Simulation summary

AlAsCa$_2$Cd$_2$ in P$\bar{6}$, -1% biaxial strain in the (0001) plane / DFT (PBEsol) / unit-cell parameter a: 7.361 Å / length of lattice vector c: 8.756 Å / mass density: 4.933 g/cm3 / mean nearest-neighbour distance: 2.860 Å / shortest Al nearest-neighbour distance: 2.712 Å / first-shell Al bond distance (max.): 3.128 Å
MgO$_6$Zn$_5$ in P3m1, -1% biaxial strain in the (0001) plane / DFT (PBEsol) / unit-cell parameter a: 3.214 Å / length of lattice vector c: 15.75 Å / mass density: 5.270 g/cm3 / mean nearest-neighbour distance: 1.966 Å / shortest Mg nearest-neighbour distance: 1.952 Å / first-shell Mg bond distance (max.): 1.977 Å